compound & system & method & remark & electric quadrupole coupling constant C_Q of the O-17 nucleus [MHz] & η (EFG) \\
\hline
amorphous InGaZnO$_{4}$ & O atom (bonded to 2 In, 1 Ga and 1 Zn; 3.63 Å from the defect) at an O vacancy (charge +2; the missing O was bonded to 3 In and 1 Zn; nearest metals In at 2.1 Å, Zn at 2.2 Å, In at 2.4 Å, In at 2.9 Å and Ga at 3.0 Å) & r²SCAN & such values missed their lab check; a learned potential made the glass & 1.88 & 0.66 \\